In5Ga3N8 [Cm] / r²SCAN+rVV10 / cell volume per atom: 13.8 Å³/atom
CaAg3Ga2 [Cmmm], -1% biaxial strain in the (001) plane / r2SCAN meta-GGA / cell volume per atom: 19.2 Å³/atom